DFT results

bare Cu(111), C atom (in C5H5Co; bonded to H, 2 C and Co; one of 5 alike) of the adsorbed product of the step Co(C5H5)(CO)* → Co(C5H5)* + CO* (earlier: CoCp(CO)2 dissociates at its bond to CO), coverage 1.14 per nm² / r2SCAN+rVV10 (remark: may be in another magnetic state; the product may have lower forms) / bond length C-H: 1.08 Å / shortest bond length C-C: 1.42 Å / longest bond length C-C: 1.43 Å / bond length C-Co: 2.11 Å / height above the adsorbate-free surface's top heavy atom: 3.5 Å